## CdGeSb2Se5 [No. 156], biaxial ε∥ = -1%, (0001) plane
rev-vdW-DF2 results
remark: doubtful: the gap is so narrow that the bands may be inverted
conduction-band effective mass: 0.14 m0

## ordered SrHf0.5Ti0.5O3 [No. 25], under uniaxial strain of +2.25% in the [100] direction
revPBE results
conduction-band effective mass: 1.31 m0

## ordered Ga0.8In0.2N [No. 166], biaxial ε∥ = +1%, (0001) plane
DFT (PBEsol) results
conduction-band effective mass: 0.22 m0

## HfSiC2 [No. 156], biaxial ε∥ = -1%, (11-20) plane
PBE+SOC results
remark: doubtful
conduction-band effective mass: 0.54 m0